Computed values

- ordered Ge<sub>1.5</sub>Si<sub>1.5</sub>N<sub>4</sub> (Imm2, orthorhombic), V<sub>Si</sub><sup>0</sup> (4-fold site), periodic cell with 28 atoms: PBE mean outward NN displacement Δr around the defect 0.340 Å, largest displacement magnitude among host-lattice atoms 0.468 Å
- HfZrTiN3 (P3m1), neutral N vacancy (next to 3 Hf and 3 Ti), 24-atom cell: PBE mean outward NN displacement Δr around the defect 0.049 Å, largest displacement magnitude among host-lattice atoms 0.080 Å
- ordered ZnS<sub>0.5</sub>Se<sub>0.5</sub> (P-4m2, tetragonal), V<sub>S</sub><sup>0</sup>, periodic cell with 32 atoms: PBE mean outward NN displacement Δr around the defect -0.045 Å, largest displacement magnitude among host-lattice atoms 0.647 Å
- intermetallic RuNi<sub>2</sub>AgAl<sub>4</sub> (P4/mmm, tetragonal), V<sub>Ag</sub><sup>0</sup>, periodic cell with 32 atoms: LDA mean outward NN displacement Δr around the defect -0.134 Å, largest displacement magnitude among host-lattice atoms 0.135 Å
- indium aluminum arsenide (InAl<sub>5</sub>As<sub>6</sub>) (Cm, monoclinic), V<sub>Al</sub><sup>0</sup> (site 3 of 5), periodic cell with 36 atoms: PBEsol mean outward NN displacement Δr around the defect -0.241 Å, largest displacement magnitude among host-lattice atoms 0.600 Å
- intermetallic PtCoFe<sub>6</sub> (R-3m, rhombohedral), V<sub>Pt</sub><sup>0</sup>, periodic cell with 32 atoms: PBEsol mean outward NN displacement Δr around the defect -0.072 Å, largest displacement magnitude among host-lattice atoms 0.157 Å
- F1 La1 Mg2 Te3 (P-6m2, hexagonal), V<sub>La</sub><sup>0</sup>, +1.6% biaxial epitaxial strain on (0001) (ordered-phase indexing), 28-atom simulation cell: PBEsol mean outward NN displacement Δr around the defect 0.339 Å, largest displacement magnitude among host-lattice atoms 0.339 Å
- ordered InAs<sub>0.5</sub>Sb<sub>0.5</sub> (P3m1, trigonal), In<sub>As</sub><sup>0</sup>, periodic cell with 36 atoms: PBE mean outward NN displacement Δr around the defect 0.102 Å, largest displacement magnitude among host-lattice atoms 0.105 Å